crystal	system	method	remark	transition-state energy relative to the separated reactants [eV]	barrier height measured from the adsorbed state [eV]	change in transition-state energy due to the inhibitor (inhibited − uninhibited, most favorable site on each) [eV]	ΔE, separated reactants → adsorbed products [eV]	energy of the separated products relative to the separated reactants [eV]
amorphous SiO2 with 4.1 OH per nm²	reaction O-H* + MoOF4 → O-MoOF3* + HF at a full inhibitor layer of bis(dimethylamino)dimethylsilane (bound by SiMe2(NMe2)2 + H* → SiC4H12N* + C2H7N; 2.1 per nm²), 1.45 nm² cell	r2SCAN+rVV10	not checked against measurements; one patch of a glass that a learned potential made; the slab has a lower form	0.02	1.13	0.61	-0.17	0.04